Calculated properties

According to DD-r2SCAN, a Co-on-Ga substitution in β-Ga₂O₃ (Ga site in a shell of 6 O, mean radius 2.00 Å, charge states 0 and -1 with net moments of 2 μB and 3 μB respectively, the 0 state being metastable) (remark: a lower electronic state was found; the host also self-traps holes; such values missed their lab check) has a classical (Franck-Condon) emission energy for radiative hole capture at charge -1 of 1.37 eV and an optical ionization energy (vertical) for hole detrapping from charge 0 of 3.77 eV.
According to r2SCAN+rVV10 on rescaled rev-vdW-DF2 geometries, F ingress at the Si-terminated (011) face of PtSi (cell convention b < a < c, the least tightly bound atom in a 5.1 F/nm² overlayer (4 per cell), the others kept adsorbed, most stable site on the surface → most stable site with depth d ≤ 2.37 Å) (remark: not checked against measurements; the saddle leads to a state with a displaced host atom) has an effective barrier for the overall process, ZPE not included of 5.16 eV.
At the HSE06 on r2SCAN geometries level, a Zn atom (bonded to 4 O; 3.70 Å from the defect) at interstitial H (charge +1; as a hydroxyl; nearest metals Zn at 2.3 Å, In at 2.5 Å, In at 2.5 Å, In at 2.7 Å and In at 2.8 Å) in amorphous oxide of In and Zn in the atomic ratio 1:3 (remark: such values missed their lab check; a learned potential made the glass) shows a C_Q(⁶⁷Zn) of 36.8 MHz.
At the harmonic transition-state theory on RPBE//rev-vdW-DF2 level, dissociation of adsorbed SiCl₃I into SiCl₂I* and Cl* on Si-terminated Mo₅Si₃(110) (remark: DFT didn't follow the whole path; the reactant is unbound in this method, so this means little) shows a log10 of the rate constant of the forward reaction in s⁻¹ at 200 °C of 9.6, a log10 of the rate constant of the forward reaction in s⁻¹ at 300 °C of 10.1 and a log10 of the rate constant of the forward reaction in s⁻¹ at 400 °C of 10.5.
According to HSE06 hybrid DFT, a defect pair of a Sc-on-Al substitution and a N interstitial in wurtzite AlN in P6₃mc, no. 186 (charge +2, spin 1/2, about Cs symmetry, nucleus: Al with 4 N at 1.83 to 1.93 Å, 1.93 Å from the atom with the most spin, mean of 2 alike) (remark: the isotropic part lacks core polarization) has a ²⁷Al principal hyperfine constant A_ii (smallest in magnitude) of 18.3 MHz, an intermediate-magnitude principal component of A(²⁷Al) of 18.5 MHz and a largest-magnitude principal value of the ²⁷Al hyperfine tensor of 41.9 MHz.
According to PBEsol ΔSCF on r2SCAN geometries, a defect pair of a Ge-on-Al substitution and an Y-on-Al substitution in alpha-Al₂O₃ in R3̄c, no. 167 (charge +1, atom: O with 2 Al at 1.86 to 1.91 Å, 1 Ge at 1.94 Å and 1 Y at 2.35 Å, 1.9 Å from the defect) (remark: such values missed their lab check) has an E_B(O 1s) − E_B(O 1s, perfect crystal) of 0.36 eV.
According to r2SCAN meta-GGA, a vacancy of P in zinc-blende GaP in F-43m (charge -3) (remark: metastable, as the same atoms form a lower defect; the vacancy's electrons may be shared out unevenly) has a mean Bader charge on 4 Ga atoms at 1.8 Å from the defect centre of 0.47 e, a mean Bader charge on 8 P atoms at 3.7 Å from the defect centre of -0.79 e and a mean Bader charge on 4 P atoms at 3.9 Å from the defect centre of -0.82 e.
According to RPBE//rev-vdW-DF2, the reaction RuCl2(CO)3* → RuCl(CO)3* + Cl* on Ru/Si-terminated CsCl-type RuSi(110) precovered with 6.2 CH3 per nm² (0.97 nm² cell) (remark: the barrier may be too high, as the path starts above the reactants' lowest state; the saddle has no imaginary mode on a rigid slab; the surface itself rearranges; the layer rearranges into a higher form than its reference, and a lower one may exist) has an energy of the activated complex relative to the reactant in the gas phase of 2.47 eV and a transition-state energy relative to that on the clean surface, both referenced to the gas phase of 3.45 eV.